First-principles data

brucite magnesium hydroxide
functional: vdW-DF-cx
formation enthalpy: -1.78 eV per atom
observed: formation enthalpy -925.1 kJ/mol, or -1.918 eV/atom (hexagonal, 298 K)